Computed values

Cu2Mg0.75Mn0.25SiSe4 [Pmn21], random alloy | r²SCAN | heat of formation -0.61 eV per atom